The reaction Si-O + HBr → Si-Br + H-O of one molecule with one Si-O bond in BPSG with an atomic ratio B:P:Si = 3:2:14 (modeled as Si28B6P4O75) (at one 1.62 Å bond picked for a low transition state, with the attacked Si bonded to 4 O, and the leaving O to 2 Si at an angle of 137° to the bond) was studied in rev-vdW-DF2 on r2SCAN+rVV10 geometries (remark: barely checked against measurements; the glass is a bond-switching model; probably about 0.2 eV too low, to judge by coupled cluster on molecules), where its transition state energy ETS (referenced to the free gas and pristine glass) equals 0.83 eV and its activation energy relative to the molecule's lowest-energy state next to the bond equals 1.22 eV.
The etch step (*O)SiF(CH3)2 + HF(g) + NH3(g) → *OH + NH3(g) + SiF2(CH3)2(g) (HF breaking the last Si-O back bond, with NH3 as the proton's relay) on α-cristobalite SiO2(101) at a single-silanol coverage of 4.9 groups/nm² (1.63 nm² cell) was studied in RPBE//r2SCAN+rVV10 (remark: r2SCAN+rVV10 missed its lab check on barriers; a barrierless path may exist; a higher saddle may lie on the way), where its energy of the transition state with respect to the infinitely separated reactants equals 0.02 eV and its energy barrier for the back reaction from the adsorbed product complex equals 0.68 eV.
The reaction P=O + H2 → P(H)-OH of one molecule with one P=O bond in glassy phosphosilicate network of composition Si32P4O74 with 0.125 P atoms per Si (mean over 3 typical bonds) was studied in r2SCAN on r2SCAN+rVV10 geometries (remark: barely checked against measurements; the glass is a bond-switching model; probably about 0.2 eV too low, to judge by coupled cluster on molecules), where its transition state energy ETS (referenced to the free gas and pristine glass) equals 2.28 eV and its activation energy relative to the molecule's lowest-energy state next to the bond equals 2.31 eV.
The reaction B-C + CH3OH → B-OCH3 + H-C of one molecule with one B-C bond in amorphous SiBCN with 8 at.% H (Si28B24N54C8H10 model) (at one 1.55 Å bond picked as typical, with the attacked B bonded to 2 N and 1 C, and the leaving C to 2 B and 2 Si at angles of 99°, 111° and 118° to the bond) was studied in r2SCAN+rVV10 (remark: barely checked against measurements; the glass is a bond-switching model; this glass's gap and easiest reactions may be those of defects; probably about 0.2 eV too low, to judge by coupled cluster on molecules), where its transition state energy ETS (referenced to the free gas and pristine glass) equals 1.66 eV and its activation energy relative to the molecule's lowest-energy state next to the bond equals 2.47 eV.